compound & method & equilibrium interfacial distance d$_0$ [Å] \\
\hline
Ta(110) bonded to Al$_2$O$_3$(01$\bar{1}$2) (corundum type) & r2SCAN+rVV10 & 2.05 \\